With r2SCAN, we obtain for an O atom (bonded to 3 In; to 4 In without the defect; 3.10 Å from the defect) at an O vacancy (charge 0; the missing O was bonded to 4 In; nearest metals In at 1.8 Å, In at 2.2 Å, In at 2.9 Å, In at 3.0 Å and In at 3.1 Å) in In2O3 (amorphous) (remark: not checked against measurements; a learned potential made the glass; it may ionize in a larger cell; includes a lasting rearrangement of the glass; with the core hole its sign may differ) an initial-state O 1s binding-energy shift (relative to its element's mean in the defect-free film) of 0.17 eV and an initial-state O 1s binding-energy shift (relative to the same atom without the defect) of -0.33 eV.
Calculations on O diffusion along the Σ11 (113)[1-10] symmetric tilt grain boundary in fcc Rh with RPBE (remark: the same calculation in r2SCAN missed its lab check) yield an activation energy including any defect formation (along [1-10]) of 0.57 eV, an activation energy including any defect formation (along [33-2]) of 1.26 eV, an activation energy in the easiest direction minus the bulk's of -0.77 eV and an activation energy in the easiest direction minus the bulk's, plus the segregation energy of -1.32 eV.
With PBE0-D3(BJ)//ωB97X-D3(BJ), we obtain for gaseous NFBr⁻ (triplet, in loosely held pieces, anion of: bromofluoronitrogen) an electronic energy of the singlet relative to the triplet of 0.40 eV.
Calculations on tetragonal P42/nmc Hf0.25Zr0.75O2 with Y substituting 12.5% of the cation sites and charge-compensating vacancies on 3.12% of the O sites (zero stress, one Zr21Hf7Y4O62 special quasirandom structure (SQS)) with LDA (remark: not checked against measurements) yield a shortest edge of the pseudocubic cell of 5.063 Å, a middle edge of the pseudocubic cell of 5.066 Å and a longest edge of the pseudocubic cell of 5.083 Å.
Calculations on the gas-phase dissociative electron attachment e⁻ + MnMe → Mn + CH3⁻ with r2SCAN-D4//ωB97X-D3(BJ) (remark: not checked against measurements; a ground state's spin is unsure) yield a thermochemical threshold energy at 0 K of 1.79 eV.
Calculations on an O atom (bonded to 1 Ga and 2 Zn; 3.12 Å from the defect) at an O vacancy holding one H (charge -1; as H on metal; the missing O was bonded to 1 Ga and 3 Zn; nearest metals Zn at 1.4 Å, Zn at 1.4 Å, Zn at 1.6 Å, Zn at 3.4 Å and Zn at 3.4 Å) in a-In–Ga–Zn–O with cation ratio In:Ga:Zn = 1:3:6 with LAK on r2SCAN geometries (remark: such values missed their lab check; a learned potential made the glass; metals trap two of the electrons, and in HSE06 such forms are almost never as stable as charge +1) yield a quadrupole coupling C_Q of ¹⁷O of 4.52 MHz.
Calculations on subsurface interstitial B under the Ru(0001) surface (1.7 B atoms/nm², most stable site 2.15 to 4.3 Å deep) with rev-vdW-DF2 yield a height of B above the clean surface's top atoms of -3.10 Å, a distance from B to the nearest Ru of 2.02 Å and a Bader charge of B of -0.02 e.
With r2SCAN, we obtain for a Ga atom (bonded to 4 O; 2.45 Å from the defect) at interstitial H (charge -1; as H on metal; nearest metals Ga at 1.5 Å, Ga at 2.5 Å, Zn at 2.8 Å, Ga at 3.3 Å and Ga at 3.4 Å) in low-density a-InGaZnO4 (ρ = 5.53 g/cm³) (remark: not checked against measurements; a learned potential made the glass; usually not the lowest form at this charge; includes a lasting rearrangement of the glass; without the cell's charged background, about 0.2 eV higher per unit of positive charge; with the core hole its sign may differ) an initial-state Ga 1s binding-energy shift (relative to its element's mean in the defect-free film) of -0.16 eV and an initial-state Ga 1s binding-energy shift (relative to the same atom without the defect) of -0.05 eV.
With ωB97M(2) with measured sublimation enthalpies and rev-vdW-DF2's formation energy of the solid, we obtain for the reaction 3 Ir(acac)(CO)2(g) + 10 SiH2I2(g) → Ir3Si5(s) + 3 CH3C(O)CHCCH2(g) + 5 SiI4(g) + 3/2 CO2(g) + 9/2 CO(g) + 10 H2(g) + 3/2 H2O(g) (acac: acetylacetonate) (remark: the same calculation in ωB97M-V missed its lab check) a reaction enthalpy at 298 K of 2.74 eV.
With r2SCAN with HSE06 band edges, we obtain for interstitial Ti in 3C-SiC in F-43m (remark: a lower state may be missing; less sure for a partly filled d or f shell) a transition level above valence band (+2/+1) of 1.75 eV, a transition level below conduction band (+2/+1) of 0.48 eV, a transition level above valence band (+1/0) of 2.17 eV and a transition level below conduction band (+1/0) of 0.06 eV.
Calculations on oxygen vacancy in amorphous Ga2O3 (model 5 (180 atoms/cell)) with HISS + transition-state theory with r2SCAN prefactors (remark: a learned potential made the glass; not checked against measurements) yield a log10 of the defect's diffusivity in cm²/s (charge +2, at 100 °C) of -34.0, a log10 of the defect's diffusivity in cm²/s (charge +2, at 200 °C) of -26.9, a log10 of the defect's diffusivity in cm²/s (charge +2, at 300 °C) of -22.3 and a log10 of the defect's diffusivity in cm²/s (charge +2, at 400 °C) of -19.0.
Calculations on anatase (TiO2)_8 containing 4 substitutional Te at Ti positions (one SQS supercell relaxed to zero stress, P1 symmetry, parent anatase axes, a ≤ b, clamped single-domain response at 0 K) with LDA (remark: the same calculation in r2SCAN+rVV10 missed its lab check; the anatase cell is partly reconstructed; functionals give different forms of the anatase cell; the cell is polar, so this may be a frozen ferroelectric's response) yield a permittivity between fields of ±1 MV/cm (along c) of 37.0, a polarization induced by 1 MV/cm (along c, in the stiffer sense) of 3.10 μC/cm², an energy density stored at 1 MV/cm (along c, in the stiffer sense) of 1.55 J/cm³, a polarization induced by 1 MV/cm (along c, in the softer sense) of 3.26 μC/cm² and an energy density stored at 1 MV/cm (along c, in the softer sense) of 1.65 J/cm³.
Calculations on a C atom (in a molecule with no bond to the surface; bonded to 3 H and Hf) of intact adsorbed Hf(MeCp)2Me(OMe) on α-cristobalite SiO2(101) surface with 4.9 single silanol groups per nm² (adsorbate coverage of 0.61 per nm²) with PBEsol ΔSCF on r2SCAN+rVV10 geometries (remark: not checked against measurements) yield a core-level C 1s binding-energy shift (relative to C bonded to 3 H and Hf in gaseous Hf(MeCp)2Me(OMe)) of 0.28 eV.
Calculations on interstitial H in NiSi2 in Fm-3m with r2SCAN (remark: not checked against measurements; the real crystal may never be dilute in its defects) yield a formation energy relative to that of H's most stable site (extreme Ni-rich limit, where a native defect costs no energy) of 0.99 eV, a formation energy relative to that of H's most stable site (extreme Si-rich limit, where a native defect costs no energy) of 0.69 eV and a formation energy relative to that of H's most stable site (chemical potentials midway between their two extremes) of 0.62 eV.
With B2GP-PLYP-D3(BJ)//ωB97X-D3(BJ), we obtain for the gas-phase dissociative electron attachment e⁻ + Hmmp → CH3OCH2C(CH3)2⁻ (as loosely held pieces) + OH (parent molecule: 1-methoxy-2-methyl-2-propanol) (remark: not checked against measurements) a thermochemical threshold energy at 0 K of 2.93 eV.
With PBEsol, we obtain for wurtzite-type Al0.75Sc0.25N with gallium substituted on 50% of the cation sites (zero stress, one Ga24Sc12Al12N48 special quasirandom structure (SQS)) a longitudinal sound speed along c at open circuit of 7.67 km/s.
Calculations on SiCl2CH2CHCH2 on the Co/Si-terminated (110) surface of CoSi2 with rev-vdW-DF2 (remark: this method missed its lab check) yield a formation energy (against CH4(g), SiH4(g), HCl(g) and H2(g)) of -0.84 eV.
Calculations on a single Ru adatom on Cu(110) under 1.5% of biaxial tension with transition-state theory on r2SCAN+rVV10 (remark: not checked against measurements; the adatom is metastable, as it's lower once it enters or rearranges the surface) yield a rate per path of hopping in the easiest direction (25 °C) of 25000 s⁻¹, a rate per path of hopping in the easiest direction (100 °C) of 1e+06 s⁻¹, a rate per path of hopping in the easiest direction (250 °C) of 6.9e+07 s⁻¹ and a rate per path of hopping in the easiest direction (400 °C) of 7.2e+08 s⁻¹.
Calculations on an O atom (bonded to 3 Al at 1.74 to 1.90 Å; 2.5 Å from the defect's centre; 5.1 Å into the amorphous Al2O3 from the interface) at an O vacancy (charge 0; 5.1 Å into the amorphous Al2O3 from the interface) in a stack of amorphous InGaZnO4 with an amorphous Al2O3 overlayer with PBEsol ΔSCF on HSE06 geometries (remark: atoms' shifts narrowly missed their lab check; one small model of the interface) yield a core-level O 1s binding-energy shift (relative to the same atom without the defect) of 0.08 eV, an initial-state part of the O 1s shift (relative to the same atom without the defect) of 0.39 eV and a final-state (screening) part of the O 1s shift (relative to the same atom without the defect) of -0.31 eV.
Calculations on substitutional ruthenium on the hafnium site in monoclinic hafnium oxide in P21/c (under the most favourable growth conditions for the dopant, Δμ_Ru = 0 eV and Δμ_Hf = -7.82 eV relative to the elemental phases) with r2SCAN with HSE06 band edges (remark: not checked against measurements) yield a formation energy with Fermi level at valence band top (charge +2) of -1.18 eV, a formation energy with Fermi level at valence band top (charge +1) of -0.48 eV, a formation energy with Fermi level at valence band top (charge 0) of 1.52 eV, a formation energy with Fermi level at valence band top (charge -1) of 4.33 eV, a formation energy with Fermi level at valence band top (charge -2) of 8.32 eV and a formation energy with Fermi level at valence band top (charge -3) of 13.45 eV.
Calculations on the gas-phase dissociative electron attachment e⁻ + NHiPr → (CH3)2CNH + H⁻ (parent molecule: isopropylaminyl radical) with PBE0-D3(BJ)//ωB97X-D3(BJ) (remark: not checked against measurements) yield a thermochemical threshold energy at 0 K of 0.46 eV.
Calculations on the reaction Cl* + H* → HCl(g) (recombinative desorption) at neighbouring atoms of two dimers in one row (Si-Cl and Si-H) on otherwise clean Si(001)-2x1 strained in plane by +3.0% (lateral cell area of 2.51 nm²) with r2SCAN+rVV10 (remark: not checked against measurements; a bare dimer is flat rather than buckled in some state; on this stretched face a flat dimer may be lower) yield a reaction energy (to the separated products) of 2.87 eV, a reaction energy (to the adsorbed products, before desorption) of 2.55 eV and a desorption energy of the gaseous product of 0.32 eV.
Calculations on the reaction O-H* + Ru(tmm)(CO)3 → O-Ru(CO)3(tmm·H)* (Ru(tmm)(CO)3 = tricarbonyl(trimethylenemethane)ruthenium) at a full inhibitor layer of acetic acid (bound by AcOH + OH* → C2H3O2* + H2O; 5.4 per nm²), less one molecule per cell, on a-Al2O3 with a surface OH coverage of 7.2 per nm² (slab cell with a surface area of 1.11 nm²) with optB88-vdW//r2SCAN+rVV10 (remark: not checked against measurements; one patch of a glass that a learned potential made; the reference layer relaxed to a lower form; the slab has a lower form) yield a transition-state energy (relative to the separated reactants) of 1.08 eV, an activation barrier (from the adsorbed state) of 1.85 eV, a shift of the transition-state energy by the inhibitor (inhibited less uninhibited surface, each at its best site) of 0.69 eV and a reaction energy (from the separated reactants to the adsorbed products) of 0.60 eV.
Calculations on the reaction Hf-O + H2O → Hf-OH + H-O of one molecule with one Hf-O bond in amorphous phase of HfAl2O5 (at one 2.23 Å bond picked as typical, with the attacked Hf bonded to 5 O, and the leaving O to 1 Al and 2 Hf at angles of 100° and 140° to the bond, in the product) with r2SCAN+rVV10 (remark: a learned potential made the glass; other bonds change too; the molecule falls apart with no barrier) yield a Bader charge of the attacked Hf of 2.60 e, a Bader charge of the leaving O of -1.46 e, a Bader charge of the molecule's O of -1.33 e and a Bader charge of the transferred H of 0.66 e.
Calculations on Ru in place of one N atom 2.4 Å below the N-terminated ε-TaN(10-11) surface (off-site relaxation of Ru) with r2SCAN+rVV10 on rescaled rev-vdW-DF2 geometries (remark: the same calculation in rev-vdW-DF2 missed its lab check on pure metals; metastable, as a structure with a displaced host atom lies over 1 eV lower) yield a substitution energy (Ru taken from solid Ru, N returned to gaseous NH3 minus 3/2 H2) of 6.51 eV and a segregation energy (from the like site 4.8 Å deep, negative if this site is favored) of -0.66 eV.
Calculations on the ligand transfer F* + SiHCl(CH3)2 → Cl* + SiHF(CH3)2, which hands Cl to a top Al atom (originally bonded to 5 F) on α-AlF3(01-12) (CN = 5 site) (A = 1.92 nm² per surface cell) with r2SCAN+rVV10 (remark: the ligand ends on another atom) yield a zero-point correction to the reaction energy (from the separated reactants to the separated products) of -0.01 eV.
Calculations on the transition state of the gas-phase ligand exchange SnCl4 + SiH3N(CH3)2 → Sn(N(CH3)2)Cl3 + SiH3Cl (singlet path) with ωB97X-D3(BJ) yield a magnitude of the imaginary frequency of 161 cm-1 and a total Hirshfeld charge on the first reactant's atoms of -0.10 e.
Calculations on an O atom (bonded to 2 In and 1 Zn; 3.22 Å from the defect) at an O vacancy holding one H (charge +1; as H on metal; the missing O was bonded to 1 In, 1 Ga and 1 Zn; nearest metals Ga at 1.8 Å, In at 2.1 Å, Zn at 2.4 Å, In at 3.2 Å and Zn at 3.3 Å) in a-In–Ga–Zn–O with cation ratio In:Ga:Zn = 4:2:3 with r2SCAN (remark: not checked against measurements; a learned potential made the glass; without the cell's charged background, about 0.2 eV higher per unit of positive charge; with the core hole its sign may differ) yield an initial-state O 1s binding-energy shift (relative to its element's mean in the defect-free film) of -0.14 eV and an initial-state O 1s binding-energy shift (relative to the same atom without the defect) of 0.21 eV.
Calculations on phosphorus at an interstitial site in LiNbO3-type lithium tantalate (Δμi = 0 for all elements, relative to the elemental phases) with HSE06 (remark: a lower state may be missing; not checked against measurements) yield a formation energy with Fermi level at valence band top (charge +3) of -7.96 eV, a formation energy with Fermi level at valence band top (charge -1) of 9.31 eV and a formation energy with Fermi level at valence band top (charge -3) of 18.74 eV.
Calculations on the surface reaction Al(CH3)2_ads → Al(CH3)_ads + CH3_ads over Mo(321) with harmonic transition-state theory on RPBE//rev-vdW-DF2 yield a log10 of the forward rate constant in s⁻¹ (200 °C) of 13.0, a log10 of the forward rate constant in s⁻¹ (300 °C) of 13.1, a log10 of the forward rate constant in s⁻¹ (400 °C) of 13.1 and a log10 of the backward rate constant in s⁻¹ (300 °C, per site at unit coverages) of 8.8.
Calculations on the aqueous conversion of [Cu(NO2)(H2O)5]⁺ (octahedral, doublet, ligand bound by 1 N) to [Cu(NO2)(H2O)3]⁺ (square planar, doublet, ligand bound by 1 N) (balanced by liquid water; ligand, in any protonation state: nitrite) with LC-ωPBE-D3(BJ)/SMD//B3LYP-D4 with no outer waters (remark: not checked against measurements) yield a standard Gibbs energy change at 25 °C of 6.2 kJ/mol.
Calculations on an O atom (bonded to 3 Ga; 3.09 Å from the defect) at an O vacancy (charge 0; the missing O was bonded to 2 In and 1 Ga; nearest metals Ga at 1.7 Å, In at 1.9 Å, In at 2.0 Å, Ga at 3.7 Å and In at 3.7 Å) in amorphous oxide of In and Ga in the atomic ratio 1:1 with r2SCAN (remark: such values missed their lab check; a learned potential made the glass; the structure isn't a minimum in HSE06) yield a quadrupole coupling C_Q of ¹⁷O of 6.38 MHz and a field-gradient asymmetry η of 0.44.